Ba2MnWO6 (barium manganese tungstate) (I4/mmm, tetragonal), Mo_W defect, 1 of 4 replaced by r2SCAN (remark: not the ground state; doubtful: the result may owe much to the strain of another method's geometry) => calculated electronic gap between occupied and empty levels 0.000 eV
1T-platinum diselenide (P-3m1, trigonal) by LDA => density of states within about 0.2 eV of the Fermi energy 0.274 states/eV per atom, mean carrier speed at the Fermi energy 4.946 10⁵ m/s
Hf4Cu4Ge2Si2BiSb3 (Fmm2, orthorhombic) by r2SCAN => D_calc 9.745 g/cm³, average nearest-neighbor distance 2.704 Å, a 7.622 Å, b 7.623 Å, c-axis lattice parameter 20.46 Å, average distance from Sb to its 8 nearest neighbors 2.792 Å
L12 Ag3Au (Pm-3m) by optB88-vdW => density of states within about 0.4 eV of the Fermi energy 0.258 states/eV per atom
Mo2RhPt (Pmm2, orthorhombic), neutral V_Pt defect, 32 atoms per supercell, pure elements as reference by r2SCAN+SOC (remark: doubtful: it includes the strain energy of another functional's geometry) => energy of formation 3.70 eV
Mg3ZnC4N8 (R-3m, rhombohedral) by LDA (remark: doubtful) => direction-averaged hole mass mh (harmonic mean) 0.878 m₀
CdGe2O5 (P-1), Cu substituting for Cd, 1 in 4 by LDA => calculated electronic gap between occupied and empty levels 0.433 eV
Sr2Cu3S2O3 (Imm2, orthorhombic) by PBEsol (remark: doubtful: the cell and its end members may not have kept one structure) => mixing enthalpy with respect to Immm Sr2Cu3O5 and Immm Sr2Cu3S5 132.2 meV/atom